Simulation summary

Ag1 Br7 Cs2 (space group I4/mmm), using the Rb$_{2}$AgBr$_{7}$ cell parameters
functional: DFT-r2SCAN
effective mass of electrons: 0.22 m_e

B2SbAs (space group Cm)
functional: DFT-PBEsol
remark: doubtful
effective mass of electrons: 0.29 m_e

Al1 Ga3 N3 P1 (space group R3m)
functional: DFT-r2SCAN
effective mass of electrons: 0.19 m_e

C$_{5}$H$_{4}$P$_{2}$O$_{3}$Se$_{2}$ (space group P$\bar{1}$), 2 GPa
functional: r2SCAN+D4
remark: doubtful
effective mass of electrons: 2.16 m_e

ordered Cs$_{0.25}$Rb$_{0.25}$Li$_{0.5}$Br (space group Imm2), shear strain of +3.6% between the [100] and [010] directions
functional: vdW-DF-C09
effective mass of electrons: 0.37 m_e

As5 S3 Sb1 Se6 (space group Cm)
functional: vdW-DF-cx
effective mass of electrons: 0.16 m_e

Fr3KBr4 (space group Cmmm), +1.5% uniaxial strain along [010]
functional: v2-sregTM
effective mass of electrons: 0.37 m_e

CBrN (space group P4/nmm)
functional: OFR2
effective mass of electrons: 0.74 m_e

Bi1 K2 S4 Y1 (space group P2/m)
functional: DFT-PBEsol
effective mass of electrons: 0.40 m_e

C$_{10}$H$_{12}$N$_{2}$O$_{8}$S$_{2}$ (space group P$\bar{1}$), -1% equibiaxial strain in (001)
functional: rVV10
remark: doubtful
effective mass of electrons: 4.28 m_e

CdGa2S2Se2 (space group P1)
functional: DFT-r2SCAN
effective mass of electrons: 0.20 m_e

C$_{6}$H$_{14}$N$_{8}$NiO$_{2}$ (space group P2$_{1}$/c), 2 GPa
functional: rev-vdW-DF2
effective mass of electrons: 1.48 m_e

C$_{3}$H$_{9}$Br$_{2}$ITe (space group C2/c)
functional: DFT-PBEsol
remark: doubtful
effective mass of electrons: 4.21 m_e

C12H12As2S2 (space group P-1), at 3 GPa
functional: rVV10
effective mass of electrons: 0.99 m_e

Au2N4TeSe (space group P-1), P-1 order with 100% unlike pairs
functional: r2SCAN+D3(BJ)
remark: doubtful
effective mass of electrons: 0.84 m_e

Cd1 Mg1 S3 Zn1 (space group P6$_{3}$mc)
functional: DFT-HSE06
effective mass of electrons: 0.21 m_e

C$_{3}$H$_{5}$N$_{9}$ (space group P$\bar{1}$)
functional: rVV10
effective mass of electrons: 2.43 m_e

ordered Sc$_{0.125}$Al$_{0.75}$Ga$_{0.125}$N (space group P3m1)
functional: DFT-HSE06
effective mass of electrons: 1.08 m_e

YZrSbO6 (space group P-31m)
functional: v2-sregTM
effective mass of electrons: 0.56 m_e

As3 Be2 N1 Si2 (space group C2)
functional: DFT-PBEsol
effective mass of electrons: 0.28 m_e

ordered Mg$_{0.25}$Cd$_{0.25}$Hg$_{0.5}$Se (space group P$\bar{1}$), under biaxial strain of +2.4% in the (010) plane, other dimensions fixed
functional: DFT-PBEsol
effective mass of electrons: 0.38 m_e

lanthanum yttriate (space group P$\bar{6}$m2), -0.8% equibiaxial strain in (0001)
functional: DFT (LDA)
effective mass of electrons: 0.52 m_e

fcc Ar (space group Fm-3m), at 1.5 GPa
functional: vdW-DF3-opt2
effective mass of electrons: 0.50 m_e
lab value: Ar (solid, Fm-3m) at ambient pressure: electron mass = 0.5 m_e (from Wannier series of Xe impurity, impurity exciton spectra)

Mg2La3YO8 (space group Amm2)
functional: DFT-PBEsol
effective mass of electrons: 0.54 m_e